Computed values

We ran r²SCAN on Ca3Pt3Zn in Cmcm and found that its reflectance (450 nm) is 38 %, its reflectance (550 nm) is 44 %, its reflectance (633 nm) is 50 % and its reflectance (650 nm) is 50 %. We ran r²SCAN on TaNbGaC in P-3m1 and found that its reflectance (450 nm) is 47 %, its reflectance (550 nm) is 46 %, its reflectance (633 nm) is 47 % and its reflectance (650 nm) is 48 %. When Zn2In2F7 in C2/m is calculated with r²SCAN, the reflectance (450 nm) is 13 %, the reflectance (550 nm) is 8 %, the reflectance (633 nm) is 8 % and the reflectance (650 nm) is 9 %. We ran r²SCAN on TaCu2Zn in P4/mmm and found that its reflectance (450 nm) is 36 %, its reflectance (550 nm) is 41 %, its reflectance (633 nm) is 58 % and its reflectance (650 nm) is 62 %. When PrGeSi in Imma is calculated with r²SCAN, the reflectance (450 nm) is 53 %, the reflectance (550 nm) is 58 %, the reflectance (633 nm) is 62 % and the reflectance (650 nm) is 63 %. We ran r²SCAN on ScPt4Al3 in R-3m and found that its reflectance (450 nm) is 50 %, its reflectance (550 nm) is 61 %, its reflectance (633 nm) is 67 % and its reflectance (650 nm) is 68 %. When Zr6CN in P-31c is calculated with r²SCAN, the reflectance (450 nm) is 47 %, the reflectance (550 nm) is 55 %, the reflectance (633 nm) is 53 % and the reflectance (650 nm) is 52 %. When YbIn2 in P6_3/mmc is calculated with r²SCAN, the reflectance (450 nm) is 61 %, the reflectance (550 nm) is 66 %, the reflectance (633 nm) is 63 % and the reflectance (650 nm) is 61 %.